NaHg2InS4 [I-42m] was studied in r2SCAN+rVV10, where its G equals 10 GPa and its Young's modulus of elasticity equals 29 GPa.

The (0001) surface of Cu7Si6O18 [R3] was studied in r²SCAN, where its surface formation energy equals 0.7 J/m².

K2SbH [P31] was studied in HSE, where its calculated min. direct gap equals 2.00 eV and its calculated electronic band gap E_g with SOC included equals 1.84 eV.

Within r²SCAN, G-type lanthanum pyrosilicate is found to have an E_form of -3.5 eV/atom.

Within r²SCAN, Fe2Co4ZnAl [P4/mmm] is found to have a G of 98 GPa and a Young's modulus of elasticity of 249 GPa.

NaAgSc6I12 [R-3] was studied in r2SCAN+rVV10, where its E_form equals -1.2 eV/atom.

The (03-1) surface of SrLa8Zr7N16 [P-1] was studied in r²SCAN, where its surface formation energy equals 0.9 J/m².

Within r2SCAN's bands with HSE06's correction to the gap (with spin-orbit coupling), zinc diselenite [Pbcn] (temperature: 300, carriers: holes, doping: 19) is found to have a calculated electronic band gap E_g with SOC included of 4.40 eV.

CsPtGa4Sn2 [P4/mmm] was studied in r²SCAN, where its G equals 16 GPa and its Young's modulus of elasticity equals 41 GPa.

Within r²SCAN, NaZnGe [P4/nmm] is found to have a mean atomic volume of 20 Å³/atom.

The (001) surface of MgNi26Pd2In8Ga3N8 [Pm] was studied in RPBE, where its O adsorption energy (RPBE) equals 0.31 eV, its RPBE E_ad(CO) equals -1.17 eV and its RPBE-calculated ΔE_ads(O) − ΔE_ads(CO) equals 1.48 eV.

Sr12Ag4Te15 [C2/m] was studied in r²SCAN, where its E_form equals -1.5 eV/atom.

SiSBr2 [C2/c] was studied in HSEsol, where its calculated E_gap equals 4.4 eV.

AgCuAl2O4 [P-6m2] was studied in HSE, where its E_form equals -2.1 eV/atom.

Cu2Hg2CdBe3Al2Te10 [C2] was studied in DD-RSH-CAM with spin-orbit coupling, where its calculated difference between the lowest direct and fundamental band gaps (E_dir − E_g) in DD-RSH-CAM equals 0.00 eV.

In experiments on Fe2O3 (α, R-3c), the formation enthalpy is -1.708 eV/atom (298 K). Fe2O3 [Cmc21] was studied in r2SCAN+U, where its E_form equals -1.6 eV/atom.